Task: estimate the r2SCAN with HSE06 band edges result for a Cu-on-La antisite in CuLaTeS [P21/c] (under the most favorable growth conditions for the defect) (remark: further charges may be stable).
Answer: formation energy (charge -1, Fermi level at VBM) 2.05 eV and formation energy (charge -2, Fermi level at VBM) 2.12 eV